DFT results

formula & symmetry & case & functional & result \\
\hline
ordered ZnS$_{0.5}$Se$_{0.5}$ & #115 & - & PBEsol+D3(BJ) & atomic volume 20.1 Å³/atom \\
MgSn$_{5}$O$_{6}$ & #99 & biaxially strained by +2.4% in the (001) plane & PBE+D3(BJ) & CBM effective mass 0.34 m_0 \\